## a-In-Zn-O (cation ratio In:Zn = 1:2), Zn atom (bonded to 4 O; 3.60 Å from the defect) at an O vacancy with one H 2.9 Å away (charge -1; as H on metal; the missing O was bonded to 1 In and 3 Zn; the metals nearest to the vacant site are Zn at 1.5 Å, Zn at 1.6 Å, Zn at 1.9 Å, In at 2.7 Å and In at 2.9 Å)
HSE06 on r²SCAN geometries results
remark: such values missed their lab check; a learned potential made the glass; metals trap two of the electrons, and in HSE06 such forms are almost never as stable as charge +1
⁶⁷Zn NMR quadrupolar coupling parameter C_Q: 13.8 MHz

## H_i in a-In-Sb-O (In:Sb = 5:1), charge -1, hydroxyl O bonded to Sb at 2.01 and 2.25 Å, next O at 1.47 Å from H
DFT (r2SCAN) results
remark: a learned potential made the glass; this method's wavenumbers just missed their lab check
ν_O-H (harmonic): 2588 1/cm
O–H distance: 1.025 Å
q<sub>Bader</sub>(H): 0.64 e

## gaseous Re(C2H5)Cl4
ωB97M-V//ωB97X-V results
remark: the singlet is spin-contaminated, so the true gap may be twice this; strong spin-orbit coupling is left out
ΔE<sub>ST</sub> (singlet minus triplet): 33.3 kJ mol⁻¹

## copper dialuminide (CuAl<sub>2</sub>) (space group I4/mcm, tetragonal), randomly distributed substitutional Pd on Cu sites, defect-to-lattice-site ratio 2.9:100, corresponding to 9% of the copper positions
LDA on PBEsol geometries results
Fermi-level DOS per atom: 0.34 states/(eV atom)